Simulation summary

Ba2TaAs3 in Pnma by r2SCAN+rVV10 → E_f -1.09 eV per atom
Cs2Mg3Te4 in Ibam by r2SCAN+rVV10 → calculated E_gap 3.00 eV
Pd2Cu9Au2Zn3Sb2 in I4/mmm by DFT (r2SCAN) → volume per atom 14.4 Å³/atom
MgZrNi4 in F-43m, (110) face, no spin by DFT (r2SCAN) → E_surf 2.16 J/m^2
SnNb2SeS4 in P-1 by r2SCAN+rVV10 → largest atomic magnetic moment 0.40 μ_B, magnetization 0.00 T, abs((N_↑ − N_↓)/(N_↑ + N_↓)) at E_F 0.00 %, lowest energy among non-FM spin configurations, referenced to FM -11 meV per magnetic atom
LiVSiS3 in P-31m by r2SCAN+rVV10 → volume per atom 17.2 Å³/atom
Hg2(SH)SCl in P21/m by HSE06+D3 → E_f -0.34 eV per atom
RbKCuP in Pbcm by hybrid DFT (HSE06) → calculated minimum vertical gap between the valence and conduction bands 1.92 eV, calculated E_g^SOC 1.92 eV
Na8Bi3Nb5O24 in R3 by DFT (r2SCAN) → net magnetic moment μ 0.00 Bohr magnetons per atom
AcPdIn in Pnma by DFT (r2SCAN) → modulus of rigidity (G) 24 GPa, elastic modulus 65 GPa
RaHfN2 in P4/nmm, neutral N vacancy defect by DFT (r2SCAN) → vacancy-induced change in total magnetic moment 0.00 μ_B
Na3Sc8Zr3S16 in P63/mmc, (10-10) face by DFT (r2SCAN) → work function φ 3.56 eV